Crystal; Space group; Functional; Remark; Result
Cr6GaAs; R-3; DFT-r2SCAN; The state that began with all its spins parallel has lost its moments, and lies 110 meV per spin above this order in r2SCAN, which is far less than parallel spins do in the model. So its spins don't follow the model, and none of these values can be relied on; Neel temperature 1360 K
FeTa2S4; P-3m1; DFT-r2SCAN; -; "Neel temperature 125 K; mean field temperature 153 K; Curie Weiss temperature 120 K; magnon bandwidth 33 meV"